Computed values

Within optB86b-vdW, CuAuNi₂ (110) (space group P4mm, no. 99) (d_slab = 7.7 Å) is found to have a WF of 5.19 eV.
GaAg₂SrS₄ (100) (space group I4̄2m, no. 121) (d_slab = 6.7 Å) was studied in r2SCAN+D3(BJ), where its WF equals 6.32 eV.
FeAgO₂ (001) (space group C2/c, no. 15) (d_slab = 9.9 Å) was studied in r2SCAN (remark: doubtful), where its WF equals 4.21 eV.
Zn₂RuY (100) (space group I4/mmm, no. 139) (d_slab = 4.0 Å) was studied in r2SCAN, where its WF equals 2.63 eV.
The (010) surface of AgCuAl (space group P21/m) (4.4 Å film) was studied in optPBE-vdW, where its WF equals 4.75 eV.
PdRu₆Nb₅ (010) (space group Immm, no. 71) (d_slab = 10.1 Å) was studied in HSEsol, where its WF equals 3.98 eV.
Within LDA, the (010) surface of Y6Bi5Te (space group C2/m) (13.2 Å film) is found to have a WF of 3.70 eV.
Within PBEsol, a thin film exposing the (110) face of GaCuNiRh (roughly 8 Å in thickness, outermost Cu sites occupied by Mn) is found to have a WF of 4.81 eV.
Within PBEsol, the (110) surface of MgZrRhIn (space group F-43m) (9.3 Å film) is found to have a WF of 3.83 eV.
Within r2SCAN, Y₃Sb₂S (101̄0) (space group P3̄m1, no. 164) (d_slab = 3.6 Å) is found to have a WF of 4.21 eV.
Within HSE06, ZnIr₅Ta₄ (110) (space group P4/mmm, no. 123) (d_slab = 8.1 Å) is found to have a WF of 4.60 eV.
Within r2SCAN, Nb₂Zr₂C₃ (001) (space group C2/m, no. 12) (d_slab = 5.3 Å) is found to have a WF of 3.63 eV.